DFT-LDA predicts that a parallel bilayer of CdI2-type CaCl2 on InSe sliding from AbbA BcA to AbbA CaB stacking (site order bottom to top, uppercase = anion, coherently strained layers) (remark: not checked against measurements) has a peak interlayer shear stress (out of AbbA CaB stacking) of 336 MPa.